Simulation summary

Within HSE, the (101̄1) facet of La₄Ga₂Al (R3̄m, No. 166) (4.4 Å thick layer) is found to have a calculated E_g of 0.00 eV.
Within r²SCAN, Te substituting for S (next to 1 Cu and 3 Ti) in Cu2Ti3CrS8 (R-3m) (1 in 16) (remark: not the ground state) is found to have an energy of substitution of 1.73 eV.
Substitutional N on the Ge site in GeSi₁₁ (R3, No. 146) (1 of 4 replaced) was studied in r²SCAN, where its energy of substitution equals 1.44 eV.
MgSc₄AgZn₂ (R3̄m, No. 166) was studied in GGA-PBEsol, where its DOS within ~0.4 eV of E_F equals 0.928 states/eV per atom.
A freestanding sheet of PdGeSe₄ (P2/m, No. 10) (2-layer slab) was studied in r2SCAN+D3(BJ), where its valence band maximum below the vacuum level equals 5.78 eV.
Substitutional Te on the Cl site in Cs₄HClBr₂ (P2/m, No. 10) (1 of 4 replaced) was studied in GGA-PBEsol, where its energy of substitution equals 3.66 eV.
Within r2SCAN+D3(BJ), a freestanding sheet of La₂SnI₂ (P3̄m1, No. 164) (3-layer slab) is found to have a cleavage energy E_cl of 0.20 J/m^2.
Within r²SCAN, substitutional Sr on the Ba site in Ba₂MgZn₃Si₄ (P4̄m2, No. 115) (1 of 8 replaced) is found to have a DOS within ~0.4 eV of E_F of 0.223 states/eV per atom.
The (112̄0) facet of BeHgZn₂S₄ (R3m, No. 160) (3.8 Å thick layer) was studied in r²SCAN, where its surface energy γ equals 0.27 J/m^2.
Sc substituting for Pt in PtN2 (Pa-3) (1 in 8) was studied in WC (remark: doubtful: it includes the strain energy of another functional's geometry), where its energy of substitution equals -2.24 eV.
Within r²SCAN, Hf₄Zr₂GaBi₂ (Amm2, No. 38) is found to have a K_0 of 113 GPa.
A neutral Pd monovacancy (site 1 of 4) in MgTi₂Pd₉ (P4/mmm, No. 123) (48-atom host supercell, chemical potentials taken from the elemental phases) was studied in PET-OMat-S (machine-learned potential), where its defect formation enthalpy ΔH_f equals 1.59 eV.
Substitutional S on the N site (site 2 of 2) in ScTi₅N₆ (C2/m, No. 12) (1 of 24 replaced) was studied in HSEsol, where its DOS within ~0.4 eV of E_F equals 0.293 states/eV per atom.
Within PET-OMat-S (machine-learned potential), Fe₂CoNi₂ (R3̄m, No. 166) is found to have a mean atomic volume of 11.1 Å³ per atom.
Within mBEEF, substitutional Bi on the Te site in MnZn₃Te₄ (P4̄2m, No. 111) (1 of 16 replaced) is found to have a total spin moment per cell of 0.999 μB and a maximum local spin moment of 4.349 μB.
Within GGA-PBEsol, Na₂LaSbS₄ (P2/m, No. 10) is found to have a mean atomic volume of 23.6 Å³ per atom.
Within GGA-PBEsol, substitutional Mo on the Nb site in Cr3Si-type Nb₃Al (1 of 24 replaced) is found to have an energy of substitution of -0.03 eV.
Within HISS, Ni₃AgIn₂ (P6̄m2, No. 187) is found to have a DOS within ~0.4 eV of E_F of 0.378 states/eV per atom.
Within HSE, the (10-10) surface of SrAu4CuGa2 (R-3m) (3.8 Å film) (remark: doubtful: it includes the strain energy of another functional's geometry) is found to have a surface energy γ of 0.83 J/m^2.
Within r²SCAN, a neutral native Ge interstitial in ordered Sn₀.₄Ge₀.₆ (I4₁, No. 80) (30-atom host supercell) is found to have a DOS within ~0.4 eV of E_F of 0.156 states/eV per atom.
As measured, MoAs2 (C2/m) has a band gap of 0 eV (a metal, no gap). Within r²SCAN, MoAs₂ (C2/m, No. 12) is found to have a calculated E_g of 0.00 eV.
InGaAl₂S₆ (R3, No. 146) was studied in DFT-LDA, where its mean atomic volume equals 18.0 Å³ per atom.
The (100) facet of PtCuAl₄ (C2/m, No. 12) (20.2 Å thick layer) was studied in r²SCAN, where its surface energy γ equals 1.36 J/m^2.
Within HSE, K₂HfPoO₆ (Fm3̄m, No. 225) is found to have a calculated widest gap in the density of states around E_F of 2.578 eV and a calculated energy gap between occupied and unoccupied states of 2.170 eV.